DFT results

Crystal  Space group  Method  Electronic density of states near the Fermi level (within about 0.2 eV) [states/eV per atom]
TaHf3N4  P4/mmm  WC  0.302